Simulation summary

Compound; Space group; Case; Functional; Remark; Result
Au1 In2 Pd1; P-3m1, No. 164; +3% biaxial strain in (0001), no Poisson relaxation; LDA+SOC; -; "density of states within about 0.2 eV of the Fermi level 0.430 states/eV per atom; mean Fermi velocity 8.810 10⁵ m/s"
Au4 Pd1 Y1; R3m, No. 160; -; HSE06 hybrid DFT; doubtful: the average over energy may be far from the value at the Fermi level itself, and can even change the other way; density of states within about 0.2 eV of the Fermi level 0.426 states/eV per atom
Ge1 O6 Ru2; P-31m, No. 162; -; HSEsol; -; "density of states within about 0.2 eV of the Fermi level 0.199 states/eV per atom; spin polarisation near the Fermi level -99.93 %; largest spin moment on one atom 1.302 μB"
Al3 Ir1 Mg2; R-3m, No. 166; -; vdW-DF-cx; -; density of states within about 0.2 eV of the Fermi level 0.349 states/eV per atom
Au2 Ba1 Mg2; I4/mmm, No. 139; -; r2SCAN meta-GGA; -; "density of states within about 0.2 eV of the Fermi level 0.444 states/eV per atom; Drude plasma energy (mean over directions) 4.685 eV; Drude plasma energy (in the basal plane) 4.930 eV; Drude plasma energy (along c) 4.151 eV; resistivity times mean free path, ρλ (mean over directions) 16.80 10⁻¹⁶ Ω m²; resistivity times mean free path, ρλ (in the basal plane) 14.77 10⁻¹⁶ Ω m²"
Pt2 Sc1 Zn1; I4/mmm, No. 139; -; HSE06 hybrid DFT; -; "density of states within about 0.2 eV of the Fermi level 0.237 states/eV per atom; mean Fermi velocity 9.089 10⁵ m/s; shear modulus (Hill average) 73.22 GPa; Young's modulus (Hill average) 191.9 GPa; elastic constant C11 225.2 GPa; elastic constant C12 145.2 GPa"
Au4 Ti3 Zr1; P4mm, No. 99; -; r2SCAN+rVV10; -; density of states within about 0.2 eV of the Fermi level 0.512 states/eV per atom
SrIrPdGa2; I-4m2; -; DFT-LDA; -; density of states within about 0.2 eV of the Fermi level 0.446 states/eV per atom
Ru2 V1; Immm, No. 71; -0.8% (100) biaxial strain; OFR2; -; "density of states within about 0.2 eV of the Fermi level 1.351 states/eV per atom; mean Fermi velocity 3.349 10⁵ m/s; energy relative to the unstrained cell 2.670 meV/atom; mean in-plane stress, positive in tension -3.634 GPa"
Mo3 Nb1 Ti2; Amm2, No. 38; -; HISS; -; density of states within about 0.2 eV of the Fermi level 0.876 states/eV per atom
Hf2 S1 Sb1; R3m, No. 160; -; DFT (PBEsol); -; "density of states within about 0.2 eV of the Fermi level 0.587 states/eV per atom; mean Fermi velocity 5.040 10⁵ m/s; shear modulus (Hill average) 61.80 GPa; Young's modulus (Hill average) 160.1 GPa; elastic constant C11 188.4 GPa; elastic constant C12 75.62 GPa"
MgNiP; P63/mmc; -; DFT-LDA; -; density of states within about 0.2 eV of the Fermi level 0.544 states/eV per atom